| Formula | Symmetry | System | Theory | Result | measured |
|---|---|---|---|---|---|
| intermetallic Mg2PtCu | Fm-3m | - | r²SCAN+rVV10 | K0 108 GPa | - |
| thallium copper oxide Tl3CuO2 | P41212 | - | r²SCAN+U | ρ 8.45 g/cm³ | - |
| wurtzite CdO | - | - | DFT (r2SCAN) | ρ 6.57 g/cm³; cohesive energy per atom 3.12 eV per atom | CdO (Fm-3m): cohesive energy 148 kcal/mol, or 3.209 eV per atom; CdO (monteponite, Fm-3m): density 8.2386 g/cm³ (X-ray) |
| Zn2Mg2N2IBr(100) | Pbca | - | r²SCAN+rVV10 | surface formation energy 0.87 J/m2 | - |
| CdBe5Se6 | P-4m2 | carriers: holes | PBEsol, with HSE06's band energies | μh (best axis, full matrix elements) 61 cm2/V·s; basal-plane hole mobility (tetragonal, trigonal or hexagonal crystal) 61 cm2/V·s; hole mobility parallel to the c axis of a uniaxial crystal 43 cm2/V·s; p-type weighted mobility μp(md*/m0)^(3/2) 39 cm2/V·s; hole transport lifetime τtr 31 fs; thermopower magnitude at a hole density of 10¹⁸ cm⁻³ from the same model 440 uV/K | - |
| yttrium iridium sulfide YIrS3 | Pnma | - | DFT (r2SCAN) | volume per atom 18.5 Å³/atom | - |
| strontium lanthanum oxide Sr2LaO3 | I4/mmm | - | DFT (r2SCAN) | volume per atom 17.1 Å³/atom | - |
| PaTe5 | Cmcm | (041) surface | r²SCAN+rVV10 | workfunction 4.81 eV | - |
| cobalt gallium oxide CoGaO3 | C2/m | NSP calculation | r²SCAN+U | ΔHf -1.64 eV per atom | - |
| SnAgSbSe3 | P3m1 | - | hybrid DFT (HSE06) | calculated minimum vertical gap between the valence and conduction bands 0.29 eV | - |
| rocksalt AgI | - | - | hybrid DFT (HSE06) | calculated bandgap energy 1.74 eV | AgI (phase not stated): band gap 2.8 eV (direct) |
| mercury zinc sulfide HgZnS2 | I-42d | - | r²SCANh, of the electrons alone, at long wavelengths | optical birefringence 0.034; optical index n 2.545 | - |
| nickel beryllium silicide Ni3Be4Si2 | R3m | - | phonons alone in r²SCAN, at 300 K | r2SCAN electron mean free path at 300 K 12.3 nm | - |
| potassium copper selenide K3Cu5Se5 | C2221 | - | r²SCAN+rVV10 | modulus of rigidity 14 GPa; modulus of elasticity 36 GPa | - |
| CuGeAsTe | R3m | - | r²SCAN+rVV10 | K0 66 GPa | - |
| K4Cu3O5B | P21/m | - | r²SCAN+U | modulus of rigidity 13 GPa; modulus of elasticity 33 GPa | - |